Computed values

crystal & space group & case & theory & remark & result \\
\hline
ordered W$_{0.5}$Mo$_{0.5}$O$_{2}$ & - & substitutional ruthenium impurity at the molybdenum site (Ru$_\text{Mo}$) in a sheet, 1 in 6 & HSE06@PBE & - & theoretical energy separation between the highest filled and lowest empty states 1.404 eV \\
ordered Zr$_{0.5}$Ti$_{0.5}$Se$_{2}$ & P2/m, #10 & nanosheet, 1 layer & vdW-DF-cx & - & work function 5.45 eV \\
Pb6S5Se & P-3m1 & (10-10) surface, 10.9 Å film & GGA-PBEsol & - & average nearest-neighbor distance 2.752 Å; film thickness t from the outermost nuclear positions 9.473 Å; minimum atomic pair distance r$_{min}$ 2.646 Å \\
Ni$_{8}$Ag$_{2}$Cu$_{2}$SnSb$_{3}$ & I4/mmm, #139 & - & DFT-LDA & doubtful: the cell and its end members may not have kept one structure & Ni$_{4}$AgCuSn$_{2}$–Ni$_{4}$AgCuSb$_{2}$ mixing energy (P4/mmm endmembers as reference) 0.455 meV per atom \\
ordered Hf$_{0.6}$Zr$_{0.4}$N & R$\bar{3}$m, #166 & - & r²SCAN & - & lattice parameter along the a axis 3.211 Å; c 39.60 Å \\
ordered WS$_{0.5}$Se$_{1.5}$ & Pmc2$_{1}$, #26 & nanosheet, 1 layer & r²SCAN & doubtful & ionization potential (IP) 5.61 eV \\
ordered Cd$_{0.5}$Hg$_{0.5}$Se$_{0.5}$Te$_{0.5}$(11$\bar{2}$0) & R3m, #160 & 4.5 Å film & SevenNet-0 (machine-learned potential) & - & surface energy γ 0.10 J/m^2 \\
Zr$_{4}$PtZn(100) & C2/m, #12 & 16.1 Å film & DFT-LDA & doubtful: the cell's symmetry or starting geometry may have kept it from a lower structure & density of states within about 0.2 eV of the Fermi energy 1.090 states/eV per atom \\
Mg$_{3}$MnNi$_{2}$ & Fd$\bar{3}$m, #227 & substitutional zinc impurity at the manganese site (Zn$_\text{Mn}$), 1 in 4 & GGA-PBEsol & - & lattice parameter along the a axis 11.35 Å; doped-site bond distance d$_{avg}$, averaged over the 6 nearest neighbours 2.454 Å; per-atom volume change ΔV/V$_{0}$ 0.659 % \\
diniobium pentoxide & - & neutral vacancy on the oxygen sublattice (V$_\text{O}$) (site 4 of 5) in a sheet, 28-atom cell & r²SCAN & doubtful & M$_{tot}$ per cell 2 μB \\
ordered Sc$_{0.25}$Al$_{0.75}$N & Pm$\bar{3}$m, #221 & - & PET-MAD-S 1.6 (machine-learned potential) & - & volume per atom 9.1 Å3/atom \\
ordered SnS$_{1.5}$Se$_{0.5}$ & Cm, #8 & - & PET-OMAD-S+D3(BJ) (machine-learned potential) & - & volume per atom 21.7 Å3/atom \\
monoclinic wolframite scandium orthoniobate(001) & - & 7.6 Å film & r²SCAN & - & surface energy γ 1.49 J/m^2 \\
HfTiSi & Cmcm & (001) surface, 6.4 Å film & GGA-PBE & - & density of states within about 0.2 eV of the Fermi energy 1.304 states/eV per atom \\
Sn$_{2}$Si$_{4}$CGe$_{5}$ & P1, #1 & substitutional indium impurity at the tin site (In$_\text{Sn}$) (site 1 of 2), 1 in 4 & GGA-PBE & - & density of states within about 0.4 eV of the Fermi energy 0.153 states/eV per atom \\
NaCr2S4 & P2/m & (110) surface, 6.0 Å film & GGA-PBE & - & work function 4.82 eV \\
CaMnFeAs$_{2}$ & I$\bar{4}$m2, #119 & - & GGA-PBEsol & - & density of states within about 0.2 eV of the Fermi energy 0.670 states/eV per atom; spin polarization near E$_{F}$ -41.72 %; largest single-site spin moment (m$_{max}$) 2.162 μB \\
GeTiO3 & - & sheet & GGA-PBEsol & - & ionization potential (IP) 5.69 eV \\
BaSn(001) & Cmcm, #63 & 4.7 Å film & GGA-PBE & - & theoretical bandgap energy 0.00 eV \\
ordered Hf$_{0.75}$Zr$_{0.25}$N & Imm2, #44 & - & GGA-PBE & - & formation enthalpy -1.65 eV atom⁻¹ \\
NbMoN2 & P-6m2 & (11-20) surface, 5.9 Å film & GGA-PBE & doubtful: it includes the strain energy of another functional's geometry & surface energy γ 1.81 J/m^2 \\
ordered AlAs$_{0.75}$P$_{0.25}$ & P$\bar{4}$3m, #215 & - & RPBE & - & reciprocal of the direction-averaged inverse hole effective mass 0.258 m_0; Voigt–Reuss–Hill shear modulus 41.33 GPa; Hill-averaged Young's modulus 102.9 GPa; highest Γ-point phonon frequency of the simulation cell 378.5 cm-1; AlP–AlAs mixing energy (F$\bar{4}$3m endmembers as reference) 6.280 meV per atom; ν$_{VRH}$ 0.245 \\
In3GaSe4 & P3m1 & - & PBE+D3(BJ) & - & lattice parameter along the a axis 3.960 Å; c 16.70 Å \\
1T-hafnium(IV) sulfide & - & nanosheet, 1 layer & PET-OMat-S+D3(BJ) (machine-learned potential) & - & cleavage energy 0.40 J/m^2 \\
CaBi$_{2}$O$_{4}$ & Imma, #74 & substitutional antimony impurity at the bismuth site (Sb$_\text{Bi}$) (4-fold site), 1 in 8 & GLLB-SC & - & theoretical largest eigenvalue gap in the neighborhood of the Fermi level 3.226 eV; theoretical energy separation between the highest filled and lowest empty states 3.226 eV \\
Hg4S2SeTe & Cm & (010) surface, 6.5 Å film & GGA-PBEsol & - & average nearest-neighbor distance 2.550 Å; film thickness t from the outermost nuclear positions 5.019 Å; minimum atomic pair distance r$_{min}$ 2.461 Å \\
In4AlP3Sb2 & R3m & - & PET-MAD-S 1.6+D3(BJ) (machine-learned potential) & - & volume per atom 27.7 Å3/atom \\
ordered Sn$_{0.5}$Ge$_{1.5}$Pb & I$\bar{4}$m2, #119 & - & GGA-PBE & - & density of states within about 0.2 eV of the Fermi energy 0.160 states/eV per atom \\
tetragonal diplatinum silicide(101) & - & 6.6 Å film & rev-vdW-DF2 & - & density of states within about 0.2 eV of the Fermi energy 0.230 states/eV per atom \\
ordered CdS$_{0.5}$Se$_{0.5}$(11$\bar{2}$0) & P3m1, #156 & 8.4 Å film & optB86b-vdW & - & E$_{vac}$ − E$_{CBM}$ 4.45 eV \\
ordered Cd$_{0.4}$Hg$_{0.6}$Se$_{0.2}$Te$_{0.8}$(100) & Imm2, #44 & 9.1 Å film & PBE+D3(BJ) & doubtful: it includes the strain energy of another functional's geometry & surface energy γ 0.32 J/m^2 \\
Sn2SiGe3 & Cm & (010) surface, 6.4 Å film, hydrogen-capped & GGA-PBE & - & E$_{vac}$ − E$_{CBM}$ 3.56 eV \\